Formula  Symmetry  Theory  Quadrupole coupling size (Zr) [MHz]  Highest NQR line (Zr) [MHz]  Field gradient Vzz (Co) [×10²¹ V/m²]  Field gradient's asymmetry (Co)  Quadrupole coupling size (Co) [MHz]  Highest NQR line (Co) [MHz]
Hf2ZrCoIr2Al3  Amm2, orthorhombic  r²SCAN  24.4  7.30  11.3  0.06  114  24.5